Relaxed structures from a DFT study of Pd on Mg's site in MgZn3Se4 (P-43m)

They can include metastable forms and reference structures, such as a clean host or a free molecule. Learned potentials proposed many of the starting structures, and made any amorphous part.

A periodic cell (Mg5PdSe24Zn18, charge +4), relaxed in HSE06:
48
Lattice="-5.7376 -5.7376 5.7376 -5.7376 5.7376 5.7376 -5.7376 0 -11.4751" pbc="T T T"
Zn -8.653 0.12 -8.557
Se -7.235 1.503 -7.164
Zn -8.533 -2.818 -5.837
Mg -5.767 0.003 -5.68
Zn -8.581 2.862 -5.608
Se -10.066 -4.36 -4.346
Se -7.244 -1.513 -4.26
Se -10.006 1.448 -4.275
Se -12.966 -1.462 -4.242
Zn -2.953 -0.121 -2.936
Zn -11.561 -2.831 -2.811
Zn -8.587 -0.017 -2.849
Zn -5.738 2.832 -2.849
Zn -11.331 2.864 -2.848
Se -7.222 -4.277 -1.506
Se -9.981 -1.532 -1.502
Se -4.327 -1.451 -1.457
Se -12.902 1.507 -1.513
Se -7.217 1.463 -1.469
Se -15.84 -1.324 -1.358
Se -10.021 4.311 -1.436
Zn -8.603 -2.916 -0.004
Mg -11.417 0.001 -0.045
Mg -5.792 0.005 0.039
Zn -8.604 2.849 -0.006
Se -12.884 -1.452 1.449
Se -1.394 -1.351 1.369
Se -7.189 4.311 1.431
Se -9.987 -4.275 1.496
Se -7.223 -1.531 1.493
Se -9.988 1.462 1.462
Se -4.309 1.509 1.51
Zn -5.647 -2.829 2.8
Zn -8.62 -0.021 2.84
Zn -11.471 2.833 2.84
Zn -5.875 2.868 2.843
Zn -14.255 -0.124 2.929
Se -4.244 -1.467 4.237
Se -7.138 -4.361 4.335
Se -9.964 -1.516 4.25
Se -7.203 1.447 4.266
Zn -8.63 2.86 5.596
Pd -5.749 -5.685 5.749
Mg -11.441 -0.001 5.672
Mg -5.736 -0.011 5.734
Zn -8.672 -2.822 5.83
Se -9.977 1.501 7.159
Zn -8.552 0.124 8.546

A periodic cell (Mg5PdSe24Zn18, charge +3, net moment 1 μB), relaxed in HSE06:
48
Lattice="-5.7376 -5.7376 5.7376 -5.7376 5.7376 5.7376 -5.7376 0 -11.4751" pbc="T T T"
Se -7.227 1.496 -7.166
Zn -8.56 -2.848 -5.832
Mg -5.758 0.003 -5.681
Zn -8.566 2.882 -5.637
Se -10.1 -4.379 -4.383
Se -12.935 -1.471 -4.27
Se -7.253 -1.513 -4.276
Se -10.007 1.481 -4.282
Zn -2.93 -0.109 -2.908
Zn -8.601 -0.008 -2.866
Zn -11.365 2.903 -2.871
Zn -11.543 -2.869 -2.845
Zn -5.731 2.842 -2.842
Se -7.234 -4.276 -1.514
Se -9.993 -1.531 -1.512
Se -4.334 -1.452 -1.462
Se -12.898 1.515 -1.526
Se -7.215 1.456 -1.468
Se -15.725 -1.327 -1.447
Se -10.017 4.307 -1.439
Mg -11.423 0.006 -0.052
Zn -8.606 -2.901 -0.003
Mg -5.789 0.001 0.046
Zn -8.603 2.851 -0.005
Se -1.479 -1.313 1.438
Se -7.192 4.31 1.435
Se -9.979 -4.276 1.507
Se -7.217 -1.535 1.511
Se -12.877 -1.449 1.453
Se -9.99 1.457 1.461
Se -4.315 1.51 1.515
Zn -5.666 -2.87 2.84
Zn -11.478 2.839 2.834
Zn -14.28 -0.111 2.901
Zn -8.609 -0.009 2.86
Zn -2.949 0.111 2.949
Zn -5.841 2.898 2.857
Se -9.963 -1.506 4.27
Se -4.275 -1.471 4.263
Se -7.201 1.481 4.275
Se -7.125 -4.376 4.389
Zn -8.635 2.888 5.627
Mg -11.452 0.009 5.678
Mg -5.736 0.014 5.736
Pd -5.735 5.667 5.731
Zn -8.654 -2.845 5.823
Se -9.977 1.501 7.165
Zn -8.519 0.106 8.517

A periodic cell (Mg5PdSe24Zn18, charge +2), relaxed in HSE06:
48
Lattice="-5.7376 -5.7376 5.7376 -5.7376 5.7376 5.7376 -5.7376 0 -11.4751" pbc="T T T"
Se -7.237 1.507 -7.157
Zn -8.612 -2.908 -5.821
Mg -5.768 0.008 -5.678
Zn -8.579 2.944 -5.68
Se -10.145 -4.455 -4.44
Se -12.884 -1.483 -4.32
Se -7.277 -1.522 -4.296
Se -10.013 1.538 -4.285
Zn -11.528 -2.925 -2.893
Zn -2.896 -0.09 -2.878
Zn -8.621 0.004 -2.889
Zn -11.422 2.967 -2.887
Zn -5.721 2.851 -2.836
Se -15.621 -1.268 -1.553
Se -7.239 -4.278 -1.517
Se -10.005 -1.541 -1.535
Se -4.341 -1.443 -1.468
Se -12.889 1.521 -1.537
Se -7.217 1.45 -1.469
Se -10.019 4.313 -1.432
Mg -11.425 0.005 -0.064
Zn -8.605 -2.888 -0.002
Zn -8.605 2.854 -0.004
Mg -5.788 0 0.059
Se -7.194 4.314 1.427
Se -9.974 -4.278 1.513
Se -7.205 -1.544 1.534
Se -12.871 -1.44 1.463
Se -1.582 -1.253 1.54
Se -9.992 1.451 1.464
Se -4.324 1.521 1.525
Zn -11.49 2.849 2.83
Zn -5.677 -2.924 2.886
Zn -14.316 -0.091 2.875
Zn -8.591 0.003 2.884
Zn -5.791 2.963 2.874
Zn -3.01 0.11 3.011
Se -9.938 -1.518 4.291
Se -4.321 -1.48 4.309
Se -7.198 1.538 4.279
Se -7.07 -4.453 4.436
Mg -11.443 0.013 5.677
Mg -5.735 0.065 5.734
Zn -8.625 2.948 5.677
Pd -5.732 5.433 5.728
Zn -8.599 -2.908 5.809
Se -9.967 1.507 7.155
Zn -8.458 0.1 8.454

A periodic cell (Mg5PdSe24Zn18, charge +1, net moment 1 μB), relaxed in HSE06:
48
Lattice="-5.7376 -5.7376 5.7376 -5.7376 5.7376 5.7376 -5.7376 0 -11.4751" pbc="T T T"
Se -7.245 1.517 -7.16
Zn -8.643 -2.95 -5.773
Mg -5.782 0.004 -5.701
Zn -8.6 2.979 -5.708
Se -10.1 -4.473 -4.367
Se -12.883 -1.504 -4.325
Se -7.273 -1.518 -4.296
Se -10.02 1.551 -4.29
Zn -11.491 -2.951 -2.907
Zn -8.627 0.01 -2.898
Zn -2.891 -0.043 -2.89
Zn -11.445 2.98 -2.88
Zn -5.719 2.859 -2.847
Se -15.628 -1.279 -1.577
Se -7.21 -4.274 -1.486
Se -10.009 -1.522 -1.53
Se -4.327 -1.437 -1.482
Se -12.893 1.515 -1.52
Se -7.215 1.452 -1.475
Se -10.009 4.308 -1.427
Mg -11.434 0 -0.05
Zn -8.605 -2.876 -0.003
Mg -5.779 -0.004 0.045
Zn -8.604 2.855 -0.004
Se -7.202 4.309 1.421
Se -10.001 -4.274 1.48
Se -7.202 -1.525 1.527
Se -12.884 -1.435 1.476
Se -9.993 1.452 1.468
Se -4.321 1.514 1.51
Se -1.579 -1.268 1.567
Zn -11.49 2.857 2.84
Zn -5.717 -2.951 2.902
Zn -14.32 -0.044 2.884
Zn -8.583 0.01 2.892
Zn -5.765 2.978 2.87
Zn -3.013 0.1 3.012
Se -9.939 -1.514 4.291
Se -4.325 -1.501 4.316
Se -7.19 1.551 4.284
Se -7.113 -4.472 4.363
Mg -11.429 0.008 5.698
Mg -5.736 0.056 5.735
Zn -8.606 2.981 5.703
Pd -5.734 5.401 5.732
Zn -8.568 -2.95 5.764
Se -9.961 1.518 7.157
Zn -8.457 0.091 8.455

A periodic cell (Mg5PdSe24Zn18, charge +4), relaxed in DD-RSH-CAM:
48
Lattice="-5.7376 -5.7376 5.7376 -5.7376 5.7376 5.7376 -5.7376 0 -11.4751" pbc="T T T"
Zn -8.659 0.126 -8.55
Se -7.229 1.495 -7.154
Zn -8.522 -2.814 -5.846
Mg -5.77 0.005 -5.674
Zn -8.574 2.855 -5.595
Se -10.065 -4.373 -4.349
Se -12.958 -1.46 -4.252
Se -7.237 -1.505 -4.264
Se -10.014 1.436 -4.283
Zn -2.964 -0.135 -2.947
Zn -11.569 -2.827 -2.802
Zn -8.588 -0.014 -2.849
Zn -5.739 2.833 -2.849
Zn -11.319 2.858 -2.841
Se -7.213 -4.282 -1.499
Se -9.985 -1.525 -1.496
Se -12.892 1.497 -1.508
Se -7.212 1.46 -1.462
Se -4.34 -1.441 -1.446
Se -10.032 4.322 -1.425
Se -15.862 -1.306 -1.336
Zn -8.603 -2.916 -0.004
Mg -11.408 0.003 -0.046
Mg -5.8 0.007 0.041
Zn -8.604 2.854 -0.005
Se -12.871 -1.442 1.437
Se -1.377 -1.34 1.351
Se -7.178 4.322 1.42
Se -9.995 -4.28 1.489
Se -7.219 -1.525 1.487
Se -9.993 1.459 1.455
Se -4.32 1.499 1.505
Zn -5.639 -2.824 2.79
Zn -8.619 -0.018 2.84
Zn -11.47 2.834 2.839
Zn -5.887 2.862 2.836
Zn -14.244 -0.139 2.939
Se -4.252 -1.464 4.246
Se -7.134 -4.375 4.336
Se -9.97 -1.508 4.255
Se -7.195 1.436 4.274
Zn -8.638 2.852 5.583
Mg -11.439 0 5.665
Mg -5.736 -0.016 5.734
Pd -5.752 -5.67 5.753
Zn -8.682 -2.82 5.838
Se -9.983 1.491 7.149
Zn -8.546 0.13 8.539

A periodic cell (Mg5PdSe24Zn18, charge +3, net moment 1 μB), relaxed in DD-RSH-CAM:
48
Lattice="-5.7376 -5.7376 5.7376 -5.7376 5.7376 5.7376 -5.7376 0 -11.4751" pbc="T T T"
Zn -8.696 0.125 -8.513
Se -7.219 1.488 -7.152
Zn -8.555 -2.848 -5.839
Mg -5.757 0.002 -5.672
Zn -8.562 2.879 -5.63
Se -10.123 -4.392 -4.397
Se -12.927 -1.466 -4.28
Se -7.249 -1.508 -4.282
Se -10.015 1.472 -4.29
Zn -2.932 -0.119 -2.91
Zn -8.603 -0.005 -2.867
Zn -11.358 2.902 -2.865
Zn -11.553 -2.863 -2.835
Zn -5.732 2.843 -2.841
Se -7.229 -4.282 -1.511
Se -9.998 -1.525 -1.507
Se -4.346 -1.444 -1.453
Se -12.887 1.506 -1.52
Se -7.211 1.451 -1.462
Se -15.726 -1.318 -1.449
Se -10.026 4.317 -1.427
Mg -11.415 0.007 -0.051
Zn -8.606 -2.903 -0.003
Mg -5.797 -0.001 0.045
Zn -8.602 2.854 -0.004
Se -12.866 -1.44 1.444
Se -1.474 -1.295 1.435
Se -7.182 4.321 1.424
Se -9.984 -4.282 1.504
Se -7.212 -1.531 1.506
Se -9.994 1.453 1.455
Se -4.328 1.499 1.507
Zn -5.658 -2.866 2.833
Zn -11.479 2.839 2.833
Zn -14.278 -0.12 2.903
Zn -8.607 -0.006 2.861
Zn -5.847 2.895 2.85
Se -9.969 -1.499 4.276
Se -4.282 -1.467 4.272
Se -7.192 1.472 4.282
Se -7.108 -4.39 4.409
Zn -8.638 2.886 5.619
Mg -11.453 0.011 5.669
Mg -5.736 0.012 5.735
Pd -5.733 5.655 5.728
Zn -8.662 -2.842 5.832
Se -9.984 1.494 7.151
Zn -8.509 0.118 8.503

A periodic cell (Mg5PdSe24Zn18, charge +2, net moment 2 μB), relaxed in DD-RSH-CAM with forces of up to 0.15 eV/Å left:
48
Lattice="-5.7376 -5.7376 5.7376 -5.7376 5.7376 5.7376 -5.7376 0 -11.4751" pbc="T T T"
Se -7.243 1.499 -7.16
Zn -8.586 -2.894 -5.797
Mg -5.779 0.001 -5.706
Zn -8.605 2.922 -5.663
Se -10.05 -4.404 -4.303
Se -12.927 -1.484 -4.282
Se -7.244 -1.508 -4.286
Se -10.024 1.476 -4.297
Zn -2.938 -0.085 -2.937
Zn -8.61 -0.002 -2.879
Zn -5.733 2.848 -2.854
Zn -11.385 2.919 -2.881
Zn -11.521 -2.893 -2.85
Se -7.193 -4.282 -1.469
Se -10.007 -1.508 -1.5
Se -4.329 -1.44 -1.459
Se -7.207 1.445 -1.467
Se -12.892 1.5 -1.517
Se -10.022 4.308 -1.423
Zn -8.606 -2.891 -0.003
Mg -11.43 0.006 -0.04
Mg -5.781 0.001 0.035
Zn -8.602 2.847 -0.006
Se -1.433 -1.304 1.427
Se -7.186 4.307 1.417
Se -10.018 -4.284 1.463
Se -7.203 -1.513 1.498
Se -12.881 -1.439 1.451
Se -9.998 1.447 1.459
Se -4.321 1.495 1.504
Zn -5.691 -2.898 2.847
Zn -11.475 2.845 2.846
Zn -14.27 -0.083 2.928
Zn -8.6 -0.002 2.873
Zn -2.937 0.083 2.932
Zn -5.817 2.916 2.867
Se -7.174 -4.406 4.31
Se -9.97 -1.501 4.281
Se -4.283 -1.487 4.274
Se -7.181 1.476 4.288
Zn -8.598 2.922 5.649
Pd -5.739 -5.723 5.737
Mg -11.432 0.005 5.701
Mg -5.736 0 5.735
Zn -8.627 -2.889 5.789
Se -9.961 1.504 7.158
Zn -8.535 0.076 8.536
Se -10.04 -1.313 10.04

A periodic cell (Mg5PdSe24Zn18, charge +1, net moment 3 μB), relaxed in DD-RSH-CAM with forces of up to 0.11 eV/Å left:
48
Lattice="-5.7376 -5.7376 5.7376 -5.7376 5.7376 5.7376 -5.7376 0 -11.4751" pbc="T T T"
Zn -8.609 0.046 -8.6
Se -7.209 1.476 -7.179
Zn -8.595 -2.862 -5.781
Mg -5.745 0.005 -5.717
Zn -8.607 2.877 -5.695
Se -10.049 -4.309 -4.318
Se -7.214 -1.478 -4.287
Se -10.013 1.451 -4.282
Zn -11.51 -2.865 -2.862
Zn -8.598 -0.007 -2.866
Zn -2.878 -0.038 -2.88
Zn -11.422 2.877 -2.871
Zn -5.734 2.859 -2.863
Se -7.206 -4.282 -1.482
Se -10.013 -1.483 -1.478
Se -4.295 -1.451 -1.458
Se -12.918 1.478 -1.484
Se -7.198 1.458 -1.46
Se -10.021 4.294 -1.449
Zn -8.604 -2.883 -0.005
Mg -11.458 0.002 -0.021
Mg -5.752 0.002 0.015
Zn -8.604 2.865 -0.004
Se -1.428 -1.419 1.426
Se -7.188 4.292 1.443
Se -10.001 -4.282 1.474
Se -12.915 -1.452 1.451
Se -7.196 -1.486 1.472
Se -10.01 1.457 1.453
Se -4.292 1.479 1.477
Zn -5.699 -2.864 2.854
Zn -14.329 -0.038 2.871
Zn -8.61 -0.008 2.859
Zn -11.474 2.86 2.855
Zn -5.785 2.878 2.866
Se -7.16 -4.308 4.31
Se -9.997 -1.477 4.28
Se -4.266 -1.448 4.262
Se -7.196 1.451 4.274
Pd -5.74 -5.73 5.739
Mg -11.465 0.004 5.712
Mg -5.737 -0.002 5.735
Zn -8.605 2.876 5.685
Zn -8.615 -2.863 5.772
Se -7.208 -1.448 7.209
Se -10 1.477 7.173
Zn -8.6 0.047 8.593
Se -10.051 -1.411 10.05

A periodic cell (Mg5PdSe24Zn18, net moment 2 μB), relaxed in DD-RSH-CAM:
48
Lattice="-5.7376 -5.7376 5.7376 -5.7376 5.7376 5.7376 -5.7376 0 -11.4751" pbc="T T T"
Zn -8.682 0.053 -8.528
Se -7.194 1.471 -7.173
Zn -8.642 -2.913 -5.756
Zn -8.598 2.92 -5.75
Mg -5.746 -0.003 -5.718
Se -10.089 -4.364 -4.356
Se -12.89 -1.465 -4.32
Se -7.234 -1.48 -4.298
Se -10.018 1.515 -4.284
Zn -11.48 -2.914 -2.904
Zn -5.747 -2.868 -2.885
Zn -8.62 0.011 -2.888
Zn -2.849 0.001 -2.851
Zn -11.488 2.925 -2.876
Se -15.645 -1.395 -1.56
Se -7.207 -4.279 -1.478
Se -10.02 -1.481 -1.493
Se -4.295 -1.447 -1.47
Se -12.909 1.474 -1.471
Se -7.199 1.457 -1.464
Se -10.015 4.295 -1.453
Zn -8.605 -2.866 -0.003
Mg -11.46 -0.004 -0.02
Mg -5.753 -0.007 0.016
Zn -8.604 2.869 -0.004
Se -7.196 4.295 1.447
Se -10.004 -4.279 1.471
Se -7.19 -1.484 1.489
Se -12.916 -1.446 1.464
Se -1.558 -1.385 1.548
Se -10.009 1.457 1.458
Se -4.302 1.472 1.462
Zn -14.362 0.001 2.845
Zn -11.463 -2.866 2.878
Zn -5.729 -2.916 2.9
Zn -8.589 0.01 2.883
Zn -5.722 2.923 2.866
Se -9.98 -1.477 4.293
Se -4.318 -1.464 4.312
Se -7.192 1.516 4.278
Se -7.125 -4.364 4.353
Zn -8.571 -2.911 5.748
Mg -11.466 0.001 5.715
Mg -5.736 0.051 5.734
Zn -8.609 2.923 5.744
Pd -5.733 5.527 5.731
Se -10.013 1.474 7.169
Zn -8.525 0.05 8.519

A periodic cell (Mg5PdSe24Zn18, charge -1, net moment 1 μB), relaxed in DD-RSH-CAM:
48
Lattice="-5.7376 -5.7376 5.7376 -5.7376 5.7376 5.7376 -5.7376 0 -11.4751" pbc="T T T"
Se -7.221 1.47 -7.197
Mg -5.77 -0.006 -5.77
Zn -8.629 2.933 -5.78
Zn -8.636 -2.94 -5.714
Se -7.208 -1.465 -4.293
Se -10.021 1.503 -4.291
Se -9.957 -4.34 -4.218
Zn -11.444 -2.932 -2.898
Zn -5.747 -2.864 -2.867
Zn -14.286 -0.022 -2.916
Zn -8.623 0.011 -2.898
Zn -2.908 0.001 -2.922
Zn -11.514 2.929 -2.903
Se -10.023 -1.45 -1.473
Se -4.289 -1.454 -1.471
Se -12.914 1.465 -1.475
Se -7.196 1.454 -1.475
Se -7.16 -4.27 -1.414
Se -10.01 4.267 -1.45
Zn -8.606 -2.844 -0.003
Mg -11.477 0.007 -0.007
Mg -5.737 0.004 0.002
Zn -8.604 2.855 -0.003
Se -10.052 -4.27 1.409
Se -7.2 4.268 1.446
Se -12.923 -1.454 1.465
Se -7.189 -1.453 1.47
Se -1.5 -1.383 1.497
Se -10.014 1.455 1.47
Se -4.296 1.461 1.465
Zn -11.464 -2.862 2.861
Zn -5.766 -2.936 2.894
Zn -14.304 0.001 2.915
Zn -8.587 0.011 2.893
Zn -2.92 -0.02 2.905
Zn -5.694 2.926 2.893
Se -7.257 -4.341 4.215
Se -10.005 -1.463 4.289
Se -4.314 -1.502 4.311
Se -7.187 1.503 4.284
Pd -5.734 -5.709 5.732
Zn -8.576 -2.938 5.707
Mg -5.734 0.019 5.733
Mg -11.442 -0.003 5.768
Zn -8.577 2.936 5.771
Se -7.154 -1.502 7.154
Se -9.985 1.473 7.192
Se -9.965 -1.392 9.965

A periodic cell (Mg5PdSe24Zn18, charge -2), relaxed in DD-RSH-CAM:
48
Lattice="-5.7376 -5.7376 5.7376 -5.7376 5.7376 5.7376 -5.7376 0 -11.4751" pbc="T T T"
Se -10.022 -1.459 -7.189
Se -7.187 1.44 -7.227
Mg -5.729 0.002 -5.775
Zn -8.635 2.88 -5.82
Zn -8.653 -2.906 -5.7
Se -10.023 -4.286 -4.285
Se -7.179 -1.437 -4.285
Se -10.013 1.473 -4.285
Zn -11.439 -2.904 -2.92
Zn -5.738 -2.848 -2.855
Zn -8.616 0.01 -2.885
Zn -11.549 2.887 -2.908
Zn -14.379 -0.068 -2.826
Zn -2.827 0.052 -2.837
Se -4.255 -1.466 -1.462
Se -7.188 1.465 -1.466
Se -10.012 4.263 -1.481
Se -7.186 -4.272 -1.441
Se -10.026 -1.429 -1.448
Se -12.952 1.449 -1.448
Zn -8.605 -2.841 -0.003
Mg -11.506 0.008 0.01
Mg -5.706 0.007 -0.015
Zn -8.605 2.884 -0.004
Se -10.025 -4.272 1.437
Se -7.186 -1.431 1.445
Se -4.259 1.448 1.442
Se -12.957 -1.466 1.456
Se -10.022 1.465 1.459
Se -7.2 4.261 1.475
Zn -11.473 -2.846 2.848
Zn -2.829 -0.072 2.818
Zn -14.384 0.051 2.831
Zn -5.771 -2.906 2.915
Zn -8.596 0.01 2.879
Zn -5.662 2.884 2.899
Se -7.188 -4.285 4.281
Se -10.033 -1.437 4.282
Se -7.197 1.472 4.279
Se -4.299 4.284 4.299
Pd -5.725 -5.711 5.724
Zn -8.558 -2.904 5.694
Mg -5.736 0.002 5.734
Mg -11.483 0.002 5.772
Zn -8.572 2.884 5.813
Se -7.187 -1.458 7.182
Se -10.021 1.443 7.219
Se -7.164 4.292 7.164

A periodic cell (Mg5PdSe24Zn18, charge +2), relaxed in DD-RSH-CAM:
48
Lattice="-5.7376 -5.7376 5.7376 -5.7376 5.7376 5.7376 -5.7376 0 -11.4751" pbc="T T T"
Zn -8.76 0.127 -8.451
Se -7.228 1.5 -7.141
Zn -8.608 -2.911 -5.829
Mg -5.766 0.007 -5.669
Zn -8.577 2.95 -5.68
Se -10.168 -4.478 -4.463
Se -12.876 -1.479 -4.328
Se -7.276 -1.518 -4.302
Se -10.022 1.539 -4.294
Zn -11.536 -2.927 -2.889
Zn -2.897 -0.097 -2.879
Zn -8.624 0.008 -2.892
Zn -11.422 2.973 -2.885
Zn -5.721 2.851 -2.834
Se -15.615 -1.251 -1.557
Se -7.234 -4.284 -1.514
Se -10.011 -1.538 -1.534
Se -4.353 -1.435 -1.461
Se -7.213 1.444 -1.463
Se -12.873 1.513 -1.53
Se -10.027 4.323 -1.421
Mg -11.417 0.002 -0.065
Zn -8.605 -2.889 -0.002
Zn -8.605 2.856 -0.004
Mg -5.796 -0.003 0.059
Se -7.185 4.325 1.416
Se -9.978 -4.284 1.51
Se -7.2 -1.541 1.533
Se -12.859 -1.431 1.456
Se -1.588 -1.235 1.545
Se -9.995 1.444 1.457
Se -4.341 1.513 1.518
Zn -11.491 2.849 2.828
Zn -5.669 -2.926 2.883
Zn -14.315 -0.097 2.875
Zn -8.587 0.008 2.887
Zn -5.79 2.97 2.873
Se -9.939 -1.514 4.298
Se -4.328 -1.475 4.317
Se -7.188 1.539 4.289
Se -7.046 -4.476 4.459
Mg -11.444 0.011 5.668
Mg -5.735 0.067 5.734
Zn -8.628 2.954 5.676
Pd -5.733 5.404 5.729
Zn -8.602 -2.911 5.818
Se -9.976 1.5 7.139
Zn -8.446 0.116 8.441

A periodic cell (Mg5PdSe24Zn18, charge +1, net moment 1 μB), relaxed in DD-RSH-CAM with forces of up to 0.15 eV/Å left:
48
Lattice="-5.7376 -5.7376 5.7376 -5.7376 5.7376 5.7376 -5.7376 0 -11.4751" pbc="T T T"
Se -7.233 1.507 -7.152
Zn -8.648 -2.957 -5.77
Mg -5.781 0.003 -5.7
Zn -8.6 2.98 -5.714
Se -10.117 -4.495 -4.384
Se -12.874 -1.499 -4.333
Se -7.268 -1.513 -4.306
Se -10.028 1.547 -4.3
Zn -11.488 -2.958 -2.912
Zn -8.627 0.012 -2.899
Zn -2.889 -0.036 -2.889
Zn -11.448 2.98 -2.88
Zn -5.722 2.862 -2.847
Se -15.637 -1.258 -1.569
Se -7.199 -4.278 -1.477
Se -10.018 -1.516 -1.527
Se -4.33 -1.427 -1.472
Se -7.208 1.445 -1.467
Se -12.883 1.507 -1.507
Se -10.018 4.316 -1.422
Zn -8.606 -2.874 -0.003
Mg -11.431 -0.002 -0.049
Mg -5.781 -0.006 0.044
Zn -8.604 2.857 -0.004
Se -7.193 4.318 1.416
Se -10.011 -4.279 1.472
Se -7.193 -1.519 1.523
Se -12.881 -1.426 1.467
Se -10 1.446 1.461
Se -4.331 1.505 1.496
Se -1.572 -1.25 1.56
Zn -11.488 2.86 2.841
Zn -5.72 -2.957 2.907
Zn -14.321 -0.036 2.883
Zn -8.582 0.012 2.893
Zn -5.761 2.979 2.87
Zn -3.018 0.109 3.015
Se -9.944 -1.509 4.301
Se -4.331 -1.496 4.323
Se -7.18 1.547 4.294
Se -7.096 -4.495 4.38
Mg -11.429 0.007 5.697
Mg -5.735 0.053 5.734
Zn -8.607 2.981 5.707
Pd -5.736 5.394 5.734
Zn -8.563 -2.956 5.761
Se -9.973 1.508 7.15
Zn -8.452 0.098 8.451

A periodic cell (Mg5PdSe24Zn18, net moment 2 μB), relaxed in HSE06:
48
Lattice="-5.7376 -5.7376 5.7376 -5.7376 5.7376 5.7376 -5.7376 0 -11.4751" pbc="T T T"
Se -7.25 1.483 -7.209
Mg -5.783 -0.007 -5.765
Zn -8.611 -2.914 -5.736
Zn -8.642 2.904 -5.723
Se -7.212 -1.489 -4.275
Se -10.013 1.458 -4.283
Se -9.928 -4.333 -4.194
Zn -11.466 -2.913 -2.877
Zn -14.351 -0.009 -2.852
Zn -8.607 -0.013 -2.878
Zn -2.938 -0.036 -2.947
Zn -11.458 2.901 -2.914
Zn -5.738 2.857 -2.874
Se -10.008 -1.477 -1.479
Se -4.287 -1.466 -1.471
Se -7.203 1.448 -1.472
Se -12.925 1.483 -1.501
Se -10.012 4.26 -1.454
Se -7.166 -4.274 -1.423
Se -15.822 -1.385 -1.386
Zn -8.608 -2.866 -0.004
Mg -11.476 0.002 -0.021
Mg -5.739 0.001 0.019
Zn -8.607 2.843 -0.003
Se -10.05 -4.273 1.419
Se -1.395 -1.388 1.386
Se -12.929 -1.466 1.466
Se -7.208 -1.478 1.473
Se -10.01 1.449 1.468
Se -4.289 1.484 1.496
Se -7.204 4.258 1.45
Zn -2.865 -0.009 2.846
Zn -5.748 -2.912 2.87
Zn -14.277 -0.038 2.941
Zn -8.607 -0.012 2.873
Zn -11.477 2.856 2.868
Zn -5.754 2.903 2.909
Se -7.287 -4.331 4.188
Se -10.004 -1.488 4.27
Se -4.265 -1.503 4.261
Se -7.2 1.459 4.278
Pd -5.742 -5.536 5.737
Zn -8.603 -2.912 5.728
Mg -5.738 -0.035 5.736
Zn -8.572 2.905 5.716
Mg -11.434 -0.006 5.762
Se -7.212 -1.503 7.211
Se -9.964 1.484 7.202

A periodic cell (Mg5PdSe24Zn18, net moment 2 μB), relaxed in DD-RSH-CAM:
48
Lattice="-5.7376 -5.7376 5.7376 -5.7376 5.7376 5.7376 -5.7376 0 -11.4751" pbc="T T T"
Se -7.246 1.475 -7.203
Mg -5.784 -0.005 -5.768
Zn -8.606 -2.911 -5.733
Zn -8.643 2.903 -5.725
Se -7.203 -1.48 -4.282
Se -10.021 1.45 -4.291
Se -9.92 -4.331 -4.183
Zn -2.945 -0.046 -2.955
Zn -11.465 -2.908 -2.869
Zn -14.348 -0.014 -2.853
Zn -8.607 -0.011 -2.88
Zn -11.461 2.898 -2.913
Zn -5.737 2.856 -2.874
Se -10.015 -1.466 -1.469
Se -4.295 -1.462 -1.461
Se -7.196 1.442 -1.467
Se -12.919 1.474 -1.493
Se -7.158 -4.28 -1.413
Se -15.827 -1.381 -1.384
Se -10.021 4.263 -1.444
Zn -8.608 -2.866 -0.004
Mg -11.476 0.003 -0.019
Mg -5.738 0.003 0.016
Zn -8.607 2.84 -0.002
Se -10.058 -4.279 1.409
Se -1.389 -1.384 1.383
Se -7.194 4.262 1.441
Se -12.921 -1.462 1.457
Se -7.202 -1.467 1.464
Se -10.017 1.442 1.463
Se -4.296 1.476 1.488
Zn -2.868 -0.014 2.848
Zn -5.749 -2.907 2.863
Zn -14.271 -0.048 2.949
Zn -8.606 -0.01 2.875
Zn -11.478 2.855 2.869
Zn -5.751 2.9 2.909
Se -7.295 -4.329 4.176
Se -10.014 -1.479 4.277
Se -4.273 -1.498 4.269
Se -7.192 1.45 4.286
Pd -5.742 -5.523 5.737
Zn -8.608 -2.909 5.726
Mg -5.738 -0.036 5.736
Zn -8.571 2.904 5.718
Mg -11.433 -0.005 5.764
Se -7.204 -1.498 7.202
Se -9.968 1.477 7.197
